Computed values

According to r2SCAN+rVV10, the band of the symmetric Si-C stretch of CH3 bonded to Si (one mode per cell) at the reacting site after the step O-H* + SiMe3(NMe2) → O-SiMe3* + HNMe2 on a-HfO2 surface at a coverage of 6.7 OH/nm² (lateral cell size 1.2 nm²) (remark: one small patch, and a learned potential made the glass; the product may have lower forms) has an average interatomic distance in the bonds that stretch of 1.875 Å and an axial component of the bond's Cartesian interatomic force constant of 14.3 eV/Å². At the r2SCAN+rVV10 on rev-vdW-DF2 geometries level, an ordered monolayer of the thiol C12H23F3S (R-SH → RS* + H*, R = 12,12,12-trifluorododecyl, H* on a surface anion) on bare monoclinic ZrO2(-111) (4.51 molecules per nm², 2 per cell) (remark: not checked against measurements; protons moved, so the layer isn't quite the equation's product) shows an energy of reaction per attached molecule starting from the unfunctionalised substrate and the gas (negative if downhill) of -2.02 eV. At the PBEsol ΔSCF on r2SCAN+rVV10 geometries level, an O atom (bonded to Mo, and to Zn of the surface) of intact adsorbed MoO2Cl2 on pristine wurtzite ZnO(10-10) (at a coverage of 0.75/nm²) (remark: its lab check passed, but had no case like this; partly dissociated, with a bond stretched by over 18%; at best metastable, as a reacted form is lower; less sure, as electrons probably drifted into a level that the hole pulls down) shows an O 1s core ionization energy (relative to the vacuum level of the surface with no adsorbate, calibrated using one experimental peak) of 536.41 eV and an O 1s core-level shift with respect to the substrate line of 0.80 eV. According to PBEsol on rescaled r2SCAN geometries, I migration by the interstitial mechanism in PtAl2 (space group Fm-3m) (at rest I takes a site of Pt and pushes that atom out) (remark: not checked against measurements; the lowest interstitial has a host atom off its site, which may take a high barrier to reach; in the undisturbed crystal it would dissolve less, bind to vacancies much more strongly and perhaps move faster) has a migration barrier for 3D diffusion without ZPE correction of 2.44 eV and an energy barrier to diffusion in 3D with zero-point vibrational energy from r2SCAN of 2.44 eV. At the DD-r2SCAN level, C_{B} in BN (space group No. 216) (μ_tot(q = +1) = 0 μB, μ_tot(q = 0) = 1 μB) (remark: one charge is never the lowest (negative U)) shows a (+/0) charge transition level above the VBM of 5.58 eV and a (+/0) charge transition level below the CBM of 1.10 eV. According to HSE06 on r2SCAN geometries, the nearest metal to an H on metal at interstitial H (charge -1) in amorphous Ga-Zn oxide (Ga:Zn = 1:1) (remark: such values missed their lab check; a learned potential made the glass; some sites include a lasting rearrangement of the glass; most sites probably have a lower form) has a mean absolute ⁷¹Ga quadrupolar coupling constant C_Q over 9 sites where that atom is Ga of 26.8 MHz, a ⁷¹Ga nuclear quadrupole coupling constant C_Q (smallest absolute value, 9 sites with Ga in that position) of 13.6 MHz, a ⁷¹Ga QCC magnitude (C_Q), max. of 9 sites where the metal is Ga of 39.2 MHz and a site-to-site variation (1σ) in the magnitude of the ⁷¹Ga nuclear quadrupole coupling constant C_Q among 9 gallium sites of 10.2 MHz. At the r2SCAN+rVV10 level, the reaction O-Mn(iPr-amd)* + HCOOH → O-Mn(O2CH)* + HiPr-amd (co-reactant's ligand exchange; following O-H* + Mn(iPr-amd)2 → O-Mn(iPr-amd)* + HiPr-amd; the grafted Mn is bonded to one O and one OH of the surface; iPr-amd = N,N'-diisopropylacetamidinato) on alpha-cristobalite SiO2 (101) surface, single silanol coverage 4.9 /nm² (1.63 nm² slab cell) (remark: not checked against measurements) shows an adsorption energy before reaction (negative if bound) of -0.78 eV, an overall reaction energy, from separated reactants to separated products of -0.07 eV, a best-site reaction energy including product desorption, from separated reactants to separated products (best of the sites found) of -0.21 eV, a product-complex energy relative to the separated reactants (products adsorbed, not yet desorbed) of -1.76 eV and a desorption energy of the gaseous product of 1.69 eV. According to transition-state theory with Eckart tunneling on PBE0-D3(BJ)//ωB97X-D3(BJ) (ωB97X-V for some structures), the insertion RuCl2(CO)3(g) + SiF2(g) → Ru(SiClF2)Cl(CO)3(g) (remark: the same calculation in ωB97M-V missed its lab check on rates; in ωB97M-V at 300 °C it's limited by collisions, so only an upper bound; part of the path wasn't followed, so the barrier may be higher; overstated, as the saddle lies below the reactants; may be far slower at low pressure) has a base-10 logarithm of the limiting high-pressure rate constant k_∞ in cm³ molecule⁻¹ s⁻¹ at 100 °C of -9.5, a base-10 logarithm of the limiting high-pressure rate constant k_∞ in cm³ molecule⁻¹ s⁻¹ at 200 °C of -9.5, a base-10 logarithm of the limiting high-pressure rate constant k_∞ in cm³ molecule⁻¹ s⁻¹ at 300 °C of -9.4 and a base-10 logarithm of the limiting high-pressure rate constant k_∞ in cm³ molecule⁻¹ s⁻¹ at 400 °C of -9.4.